Computed values

At the LAK on r2SCAN geometries level, an O atom (bonded to 2 In and 2 Zn; 2.30 Å from the defect) at interstitial H (charge +1; as a hydroxyl; nearest metals Zn at 2.3 Å, Zn at 2.6 Å, Zn at 2.7 Å, In at 2.8 Å and In at 2.8 Å) in amorphous In-Ga-Zn oxide (In:Ga:Zn = 4:2:3) (remark: such values missed their lab check; a learned potential made the glass) shows a quadrupole coupling C_Q of ¹⁷O of 2.90 MHz.
According to LAK on r2SCAN geometries, an O atom (bonded to 2 In and 2 Zn; 2.72 Å from the defect) at an O vacancy (charge +2; the missing O was bonded to 2 In, 1 Ga and 1 Zn; nearest metals Ga at 2.1 Å, Zn at 2.4 Å, In at 2.4 Å, In at 2.6 Å and Ga at 3.2 Å) in In-Ga-Zn oxide (amorphous, 2:1:2 metal atomic ratio) (remark: such values missed their lab check; a learned potential made the glass) has a quadrupole coupling C_Q of ¹⁷O of -2.20 MHz.
At the r²SCAN level, an O atom (bonded to 3 Ga; 3.07 Å from the defect) at interstitial H (charge -1; as H on metal; nearest metals Ga at 1.5 Å, Ga at 2.9 Å, Ga at 2.9 Å, Ga at 3.0 Å and Ga at 3.3 Å) in a-Ga₂O₃ (remark: such values missed their lab check; a learned potential made the glass; usually not the lowest form at this charge) shows a quadrupole coupling C_Q of ¹⁷O of 4.06 MHz and a field-gradient asymmetry η of 0.52.
According to HSE06 on r2SCAN geometries, an O atom (bonded to 2 In and 1 Ga; 3.26 Å from the defect) at interstitial H (charge +1; as a hydroxyl; nearest metals In at 2.6 Å, In at 2.6 Å, In at 2.8 Å, Ga at 3.3 Å and In at 3.3 Å) in a-InGaZnO₄ (remark: such values missed their lab check; a learned potential made the glass) has a quadrupole coupling C_Q of ¹⁷O of 3.53 MHz.
According to r²SCAN, an O atom (bonded to 1 In, 1 Ga and 1 Zn; 3.66 Å from the defect) at interstitial H (charge -1; as H on metal; nearest metals Zn at 1.6 Å, In at 2.1 Å, Zn at 2.6 Å, Zn at 2.7 Å and Zn at 3.1 Å) in In-Ga-Zn oxide (amorphous, 3:1:2 metal atomic ratio) (remark: such values missed their lab check; a learned potential made the glass; usually not the lowest form at this charge) has a quadrupole coupling C_Q of ¹⁷O of 5.28 MHz and a field-gradient asymmetry η of 0.65.
According to LAK on r2SCAN geometries, an O atom (bonded to 2 In and 1 Ga; 2.88 Å from the defect) at an O vacancy holding one H (charge -1; as H on metal; the missing O was bonded to 2 In, 1 Ga and 1 Zn; nearest metals In at 2.1 Å, Zn at 2.1 Å, Ga at 2.1 Å, In at 2.2 Å and Zn at 3.3 Å) in In-Ga-Zn oxide (amorphous, 2:1:3 metal atomic ratio) (remark: such values missed their lab check; a learned potential made the glass; metals trap two of the electrons, and in HSE06 such forms are almost never as stable as charge +1; includes a lasting rearrangement of the glass) has a quadrupole coupling C_Q of ¹⁷O of -5.12 MHz.
According to r²SCAN, an O atom (bonded to 3 Ga and 1 Zn at 1.85 to 2.10 Å) in amorphous Ga-Zn oxide (Ga:Zn = 5:1) (defect-free, quenched sample 2) (remark: such values missed their lab check; a learned potential made the glass) has a quadrupole coupling C_Q of ¹⁷O of 3.66 MHz and a field-gradient asymmetry η of 0.39.
According to HSE06 on r2SCAN geometries, an O atom (bonded to 1 In, 1 Ga and 2 Zn; 2.93 Å from the defect) at an O vacancy holding one H (charge -1; as H on metal; the missing O was bonded to 2 In and 2 Zn; nearest metals Ga at 1.6 Å, In at 1.6 Å, Zn at 2.1 Å, Ga at 3.2 Å and Zn at 3.4 Å) in In-Ga-Zn oxide (amorphous, 3:1:1 metal atomic ratio) (remark: such values missed their lab check; a learned potential made the glass; it may ionize in a larger cell; metals trap two of the electrons, and in HSE06 such forms are almost never as stable as charge +1; the sign means little, as η is near 1) has a quadrupole coupling C_Q of ¹⁷O of 2.68 MHz.
According to r²SCAN, an O atom (bonded to 2 In and 1 Zn; to 3 In and 1 Zn without the defect; 3.83 Å from the defect) at an O vacancy holding two H (charge +2; as one H on metal and a hydroxyl; the missing O was bonded to 3 In and 1 Ga; nearest metals In at 2.2 Å, In at 2.2 Å, In at 2.3 Å, Ga at 2.4 Å and In at 3.1 Å) in In-Ga-Zn oxide (amorphous, 4:1:1 metal atomic ratio) (remark: such values missed their lab check; a learned potential made the glass) has a quadrupole coupling C_Q of ¹⁷O of 4.02 MHz and a field-gradient asymmetry η of 0.46.
According to r²SCAN, an O atom (bonded to 2 In and 1 Zn; 3.02 Å from the defect) at an O vacancy (charge +2; the missing O was bonded to 4 In; nearest metals In at 2.3 Å, In at 2.3 Å, In at 2.3 Å, In at 2.5 Å and In at 3.3 Å) in non-crystalline In-Zn oxide of metal composition In:Zn = 1:1 (remark: such values missed their lab check; a learned potential made the glass; the structure isn't a minimum in HSE06; includes a lasting rearrangement of the glass) has a quadrupole coupling C_Q of ¹⁷O of 5.09 MHz and a field-gradient asymmetry η of 0.30.
At the HSE06 on r2SCAN geometries level, an O atom (bonded to 4 Zn; 3.38 Å from the defect) at an O vacancy (charge 0; the missing O was bonded to 4 Zn; nearest metals Zn at 1.6 Å, Zn at 1.7 Å, Zn at 1.7 Å, Zn at 1.9 Å and Zn at 3.7 Å) in non-crystalline Ga-Zn oxide of metal composition Ga:Zn = 1:5 (remark: such values missed their lab check; a learned potential made the glass; the sign means little, as η is near 1) shows a quadrupole coupling C_Q of ¹⁷O of -1.92 MHz.
According to LAK on r2SCAN geometries, an O atom (bonded to 1 In and 2 Ga; 3.12 Å from the defect) at interstitial H (charge -1; as H on metal; nearest metals Ga at 1.5 Å, In at 1.9 Å, In at 3.1 Å, Ga at 3.2 Å and Ga at 3.2 Å) in amorphous In-Ga oxide (In:Ga = 1:1) (remark: such values missed their lab check; a learned potential made the glass; usually not the lowest form at this charge; the sign means little, as η is near 1) has a quadrupole coupling C_Q of ¹⁷O of -4.25 MHz.